* InGa7P2As6 in Cmm2, no. 35, neutral As-on-Ga antisite (As_Ga) (site 1 of 5), 32-atom supercell, referenced to the pure elements: DFT-HSE06 (remark: doubtful: it includes the strain energy of another functional's geometry) ΔEf 2.61 eV
* MnFeCo3NiPd2 in C2/m, no. 12: DFT-r2SCAN net magnetic moment μ 1.74 μB per atom
* Co2AlSi in P4/mmm, no. 123: DFT-r2SCAN elastic constant C13 169.9 GPa, elastic constant C33 270.3 GPa, elastic constant C44 142.2 GPa, isotropic Poisson ratio (VRH) 0.271, aggregate compressional wave velocity VP 7.506 km/s, transverse elastic wave velocity in the polycrystal 4.210 km/s
* SnGe3 in R-3, (11-20) surface, 5.2 Å film: MACE-MPA-0 (machine-learned potential) surface energy 0.50 J/m^2
* TiRh4Al3 in P4/mmm, neutral Al vacancy (site 3 of 3), 32-atom cell: DFT-r2SCAN D(E) averaged from about 0.4 eV below to about 0.4 eV above EF 0.344 states/eV per atom
* B2 TiZn, neutral Ti-on-Zn antisite (Ti_Zn), 32-atom cell, Zn-rich growth conditions: SevenNet-0 (machine-learned potential) ΔEf 0.59 eV
* TlAlMo2O8 in P-3m1, no. 164: AM05 calculated width of the largest electronic gap close to EF 3.955 eV, calculated highest occupied to lowest unoccupied eigenvalue gap 3.955 eV
* (001) MnSe2O5 surface in C2/c, no. 15, t_film = 7.6 Å: MACE-MPA-0 (machine-learned potential) surface energy 0.18 J/m^2
* HfTaSi in P4/nmm, no. 129: DFT-HSE06 D(E) averaged from about 0.2 eV below to about 0.2 eV above EF 0.302 states/eV per atom
* V2MoCr in P4/mmm, no. 123, neutral vanadium-on-Mo antisite, cell size N_atoms = 32: DFT-r2SCAN D(E) averaged from about 0.4 eV below to about 0.4 eV above EF 0.972 states/eV per atom
* (11-20) Ru3PtAl4 surface in R-3m, no. 166, t_film = 8.4 Å: DFT-r2SCAN surface energy 2.42 J/m^2
* AgSbH6 in Fm-3m, no. 225: HSEsol calculated band-gap energy 0.00 eV
* Sc3RhCu2, (10-10) film, about 8 Å thick ({211} on the underlying cubic axes): r²SCAN-L calculated band-gap energy 0.00 eV
* ThCo, (001) film, thickness: approx. 8 Å: r²SCAN+rVV10 D(E) averaged from about 0.2 eV below to about 0.2 eV above EF 0.871 states/eV per atom
* (100) Ca3Ag2 surface in P4/mbm, no. 127, t_film = 12.0 Å: r²SCAN+SOC D(E) averaged from about 0.2 eV below to about 0.2 eV above EF 0.648 states/eV per atom
* (11-20) ZrTa2SiC4 surface in P3m1, no. 156, t_film = 8.4 Å: DFT-HSE06 (remark: doubtful: this k-mesh is coarse for a metal) WF 3.47 eV
* IrRh7 in Fm-3m, no. 225, neutral Rh-site vacancy (V_Rh) (next to 2 Ir and 10 Rh), 32-atom cell, Rh-rich growth conditions: N12 (remark: doubtful: it includes the strain energy of another functional's geometry) ΔEf 2.27 eV
* Ba2In5Ga3 in P-4m2, no. 115: DFT-r2SCAN D(E) averaged from about 0.4 eV below to about 0.4 eV above EF 0.267 states/eV per atom
* LiTlPb2O6 in R3, Sc substituting for Pb (site 2 of 2), 1 in 8: DFT-PBEsol net μ_spin per cell 1 μ_B, maximum local spin moment 0.119 μ_B
* In4SbTe3 in I4/mmm, no. 139, substitutional Se impurity at the Te site (Se_Te) (site 2 of 2), 1 of 12 replaced: PET-OMAD-S (machine-learned potential) substitution energy -0.28 eV
* (10-10) Fe5Sn surface in P-3m1, no. 164, t_film = 14.2 Å: DFT-HSE06 net magnetic moment μ 2.42 μB per atom
* (11-20) Ba2AuN surface in R3m, no. 160, t_film = 4.0 Å: PBEsol+D3(BJ) (remark: doubtful: it includes the strain energy of another functional's geometry) surface energy 0.69 J/m^2
* In3Au2P5 in C2/m, no. 12: DFT-r2SCAN ΔHf 0.06 eV atom⁻¹
* NbW2Mo5 in I4/mmm, no. 139, neutral W-on-Nb antisite (W_Nb), cell size N_atoms = 32: DFT-r2SCAN average outward movement of the atoms coordinating the defect site -0.017 Å, maximum host-atom displacement Δr_max 0.017 Å